DFT results

| compound | symmetry | functional | result |
|---|---|---|---|
| Mg2AlGa3O8 | R-3m | PBEsol+D3 | mean atomic volume 10.3 Å^3/atom |
| cubic LaYCu2 | Fm-3m | HSE06 | density of states within about 0.2 eV of the Fermi energy 0.570 states/eV per atom |